1. silanol-terminated alpha-cristobalite SiO2 (101) surface, 4.9 OH nm⁻², all single silanols, etch step (*O)3Si(OH) + HF(g) → (*O)3SiF + H2O(g) (HF replacing OH, with a neighbouring group of the surface as the proton's relay), 1.63 nm² cell: transition-state theory on HSE06-D3(BJ)//r2SCAN+rVV10 (remark: r2SCAN+rVV10 missed its lab check on barriers) log10 of the gas-surface reaction rate per open site in s⁻¹ at 1 Torr and 250 °C, gas phase as the initial state -11.4, log10 of the gas-surface reaction rate per open site in s⁻¹ at 1 Torr and 600 °C, gas phase as the initial state -6.3, log10 of the rate constant (s⁻¹) from the adsorbed state at 25 °C -21.0, log10 of the rate constant (s⁻¹) from the adsorbed state at 250 °C -7.0, log10 of the rate constant (s⁻¹) from the adsorbed state at 600 °C 0.4
2. (111)-oriented germanium in which every top surface atom carries one Cl atom, etch step (*Ge)3GeCl + H2O(g) → (*Ge)3Ge(OH) + HCl(g) (H2O replacing Cl), 1.25 nm² cell: transition-state theory on RPBE//r2SCAN+rVV10 (remark: r2SCAN+rVV10 missed its lab check on barriers) log10 of the elementary-step rate per free surface site in s⁻¹ from the gas at p = 1 Torr and T = 25 °C -21.4, log10 of the elementary-step rate per free surface site in s⁻¹ from the gas at p = 1 Torr and T = 250 °C -11.6, log10 of the elementary-step rate per free surface site in s⁻¹ from the gas at p = 1 Torr and T = 600 °C -6.3
3. (110) face of silicon capped with chlorine atoms, reaction SiH2(g) + Cl* → SiH2Cl* (insertion in a surface bond) at a surface Si atom, 1.25 nm² cell: transition-state theory on HSE06-D3(BJ)//r2SCAN+rVV10 with a ωB97M-V cluster correction (remark: not checked against measurements; a structure isn't fully relaxed; includes the strain of a crowded layer) common logarithm of the barrier-crossing frequency per free site, in s⁻¹, from the gas at 1 Torr and 400 °C 0.6, common logarithm of the barrier-crossing frequency per free site, in s⁻¹, from the gas at 1 Torr and 600 °C 0.9, common logarithm of the barrier-crossing frequency per free site, in s⁻¹, from the gas at 1 Torr and 800 °C 1.2, common logarithm of the barrier-crossing frequency per free site, in s⁻¹, from the gas at 1 Torr and 1000 °C 1.4
4. hydroxylated α-Al2O3(0001), with 15.3 bridging OH per nm², reaction O-SiMe2(NMe2)* + H2O → O-SiMe2(OH)* + HNMe2 (co-reactant's ligand exchange; following O-H* + SiMe2(NMe2)2 → O-SiMe2(NMe2)* + HNMe2; the grafted Si is bonded to one O of the surface), 1.37 nm² cell: transition-state theory on rev-vdW-DF2//r2SCAN+rVV10 (remark: r2SCAN+rVV10 missed its lab check on barriers) common logarithm of the barrier-crossing frequency per free site, in s⁻¹, from the gas at 1 Torr and 100 °C -12.7, common logarithm of the barrier-crossing frequency per free site, in s⁻¹, from the gas at 1 Torr and 200 °C -9.7, common logarithm of the barrier-crossing frequency per free site, in s⁻¹, from the gas at 1 Torr and 300 °C -7.8, common logarithm of the barrier-crossing frequency per free site, in s⁻¹, from the gas at 1 Torr and 400 °C -6.4, log10 of the rate constant in s⁻¹ from the adsorbed state at 100 °C -10.1, log10 of the rate constant in s⁻¹ from the adsorbed state at 200 °C -5.5